{"formula": "MgAl2O4 (magnesium aluminum oxide)", "sg": "P3m1", "xc": "DFT-r2SCAN", "average Bader charge of Mg [e]": 1.75, "average Bader charge of Al [e]": 2.58, "average Bader charge of O [e]": -1.73}
{"formula": "Mn-Fe-Rh compound Mn4FeRh5", "sg": "P4/mmm", "xc": "DFT-r2SCAN", "ρλ product along the least favorable axis [×10⁻¹⁶ Ω m²]": 15.4, "degree of spin polarization of the current [%]": 44}
{"formula": "NiCrF6 (nickel chromium fluoride)", "sg": "R-3", "xc": "r2SCAN+U shifted to the HSE06 gap", "refractive index extrapolated to infinite wavelength": 1.73, "electronic dielectric constant": 3.00, "refractive index at 589 nm": 1.82, "long-wavelength birefringence": 0.012, "birefringence at 589 nm": 0.013, "direct-transition absorption onset at α = 1 × 10⁴ cm⁻¹ [eV]": 2.62}
{"formula": "Ba2InO4 (barium indium oxide)", "sg": "I4/mmm", "xc": "DFT-r2SCAN", "CIE L*": 41, "CIE a*": 15, "CIELAB yellow-blue coordinate b*": 0.00, "CIELAB chroma C*": 15}